Simulation summary

## Ti3Ga [P63/mmc], on the lattice of Ti3Sn
HSE12s results
mean density of states in a window of roughly ±0.2 eV centred on E_F: 0.485 states/eV per atom

## CdBe3S3Se [Pmm2, orthorhombic], -3% axial strain in the [100] direction
HSE06 hybrid DFT results
atomic volume: 17 Å³ per atom

## Au2HgSiS2Se2 [C2, monoclinic]
r2SCAN meta-GGA results
heat of formation: -0.3 eV/atom

## Ag3TaSSe3 [R3m]
PET-OMat-S (machine-learned potential) results
heat of formation: -0.5 eV/atom

## Mg4GaSn [P4/mmm, tetragonal]
vdW-DF2 results
heat of formation: -0.1 eV/atom

## In2Al2As3Sb [R3m, rhombohedral], +2% axial strain in the [1-100] direction
SG4 results
lowest zone-centre optic mode frequency (negative when imaginary): 25.24 cm⁻¹

## LiAgGa2Te4 [I-4, tetragonal], +1.2% axial strain in the [110] direction
PET-OMat-S (machine-learned potential) results
lowest zone-centre optic mode frequency (negative when imaginary): 36.77 cm⁻¹

## SnPb3Se2Te2 [R3m, rhombohedral]
HSE06 hybrid DFT results
theoretical energy gap: 0.7 eV